Formula & Space group & Functional & Remark & Total-energy difference E − E(ordered P42/mnm) [meV per atom] \\
\hline
magnesium tantalate & P-42_1m, no. 113 & RPBE & doubtful: it includes the strain energy of another functional's geometry & 18.32 \\